lithium solute at the Σ3[11̄0](111) symmetrical tilt grain boundary in body-centered cubic molybdenum (one solute atom per 0.69 nm²) was studied in r²SCAN (remark: this method missed its lab check), where its segregation energy from a substitutional site in bulk Mo (negative if bound) (most stable site) equals -0.58 eV.
In experiments on Co (fcc, Fm-3m), the work function is 5 eV. The (775) surface of Co (Fm-3m) (unreconstructed, vicinal to (111)) was studied in r2SCAN+rVV10 on rescaled PBEsol geometries (remark: not checked against measurements), where its work function equals 5.0 eV.